DFT results

| Crystal | Space group | Case | Theory | Remark | Result |
|---|---|---|---|---|---|
| HfO2 | Pca21 | N on O's site next to Sc on Hf's site, charge +3, spin 1/2, on the O site with 3 Hf at a mean 2.10 Å, about C1 symmetry, nucleus: N with 2 O at 1.34 to 1.35 Å, 1 Sc at 2.29 Å and 1 Hf at 2.30 Å, part of the defect and with the most spin | PBEsol on HSE06 geometries | the electron may be partly the host's own | isotropic ¹⁴N hfcc 17.1 MHz; ¹⁴N anisotropic hyperfine constant b (A∥ = a + 2b) 29.6 MHz; ¹⁴N nuclear quadrupole coupling constant 4.52 MHz; atomic spin population (Voronoi partitioning) 0.496 electrons |
| α-cristobalite SiO2(101) surface with 4.9 single silanol groups per nm² | - | band of the bend of CH bonded to two C and Hf (mixed with the C-C stretch of CH bonded to two C and Hf; the 2nd highest in wavenumber of 4 such; 6 modes per cell) at the reacting site after the step O-H* + Hf(MeCp)2Me(OMe) → O-Hf(MeCp)2Me* + MeOH, 1.6 nm² supercell | rev-vdW-DF2 | not checked against measurements; the product may have lower forms | IR intensity per cell with the field normal to the surface 18 km/mol |